Computed values

PBEsol gives Hf2S6Zr (Cm) (+1% strain applied along the [100] axis) a strain energy of 0.630 meV/atom and an axial stress under uniaxial loading (tensile positive) of 0.933 GPa.